A 2D form of InTe (same cell size and shape as InSe) was studied in DFT (PBE), where its minimum optical phonon frequency ω_min at the Γ point (imaginary modes negative) equals 29.60 cm-1.